Simulation summary

| Formula | Symmetry | Functional | Result | experimental value |
|---|---|---|---|---|
| GdNiSi3 | Cmmm | r²SCAN+rVV10 | density 6.10 g/cm³; energy above competing phases -10 meV/atom; cohesive energy 5.44 eV/atom; states at Fermi level 0.24 per eV per atom | - |
| Fe5Ga3 | Cmmm | r2SCAN meta-GGA | density 7.98 g/cm³; energy above competing phases 27 meV/atom; cohesive energy 4.07 eV/atom; states at Fermi level 0.36 per eV per atom | - |
| SrSn3Se4 | Cmmm | r2SCAN meta-GGA | density 5.54 g/cm³; energy above competing phases 64 meV/atom; cohesive energy 3.58 eV/atom | - |
| CuHg2GaTe4 | I-42m | r²SCAN+rVV10 | density 7.08 g/cm³; energy above competing phases 13 meV/atom; cohesive energy 2.56 eV/atom | - |
| AgTiF6 | P-1 | r²SCAN+U | density 4.03 g/cm³; energy above competing phases -7 meV/atom | - |
| rhombohedral Ir3Te8 | - | r²SCAN+rVV10 | density 9.85 g/cm³; energy above competing phases 1 meV/atom; cohesive energy 4.19 eV/atom; states at Fermi level 0.31 per eV per atom | - |
| FeSbTe | P21/c | r²SCAN+rVV10 | density 8.39 g/cm³; energy above competing phases 65 meV/atom; cohesive energy 3.42 eV/atom | density = 7.97 g/cm³ (arsenopyrite type, 298 K, X-ray density) |
| Ga2Se5 | I4/m | r²SCAN+rVV10 | density 5.21 g/cm³; energy above competing phases 39 meV/atom; cohesive energy 3.25 eV/atom | - |
| Hf2Pd | I4/mcm | r2SCAN meta-GGA | density 13.14 g/cm³; energy above competing phases 67 meV/atom; cohesive energy 6.06 eV/atom; states at Fermi level 0.73 per eV per atom | - |
| CaThNb2O8 | C2 | r2SCAN meta-GGA | density 6.22 g/cm³; energy above competing phases 1 meV/atom; cohesive energy 7.03 eV/atom | CaThNb2O8 (monoclinic, C2/c): density = 6.18 g/cm³ (powder) |
| Cu2MgSiTe4 | I-42m | r²SCAN+rVV10 | density 5.22 g/cm³; energy above competing phases 25 meV/atom; cohesive energy 3.41 eV/atom | - |
| Y3IrGa3 | C2/m | r2SCAN meta-GGA | density 7.24 g/cm³; energy above competing phases 11 meV/atom; cohesive energy 4.84 eV/atom; states at Fermi level 0.39 per eV per atom | - |
| ScMn6Sn6 | P6/mmm | r2SCAN meta-GGA | density 7.41 g/cm³; energy above competing phases 3 meV/atom; states at Fermi level 0.54 per eV per atom | - |
| MgAl2Si2O8 | P-1 | r²SCAN+rVV10 | density 2.84 g/cm³; energy above competing phases 52 meV/atom; cohesive energy 6.37 eV/atom | - |
| VAu5 | C2/m | r2SCAN meta-GGA | density 16.68 g/cm³; energy above competing phases 44 meV/atom; cohesive energy 3.68 eV/atom; states at Fermi level 0.40 per eV per atom | - |
| NbMo3 | Fm-3m | r2SCAN meta-GGA | density 9.80 g/cm³; energy above competing phases -1 meV/atom; cohesive energy 5.92 eV/atom; states at Fermi level 0.53 per eV per atom | - |